First-principles data

BaLaFeTaO₆ in I-4; MS2; mean density of states in a window of roughly ±0.2 eV centred on EF 0.367 states/eV per atom; electron spin polarization in an energy window around EF -100 %; max. atomic spin moment ms 3.649 Bohr magnetons
cubic strontium titanate; GGA-PBEsol; mass per unit volume 5.152 g/cc; average nearest-neighbor distance ⟨dNN⟩ 2.109 angstrom; cell length a 3.896 angstrom; shortest Ti nearest-neighbor distance 1.948 angstrom [observed: density = 5.12 g/cm³ (perovskite, from unit-cell volume), a = 3.91 Å (single crystal, substrate, X-ray diffraction)]
TiNb₃Se₈ in P-3m1; r2SCAN+D3(BJ); heat of formation -1.0 eV per atom
Sc4AuAg2Cd in R-3m, +1% uniaxial strain along [0001]; PET-OMat-S (machine-learned potential); strain energy per atom 0.738 meV/atom; uniaxial stress (+ tensile, − compressive) 1.126 GPa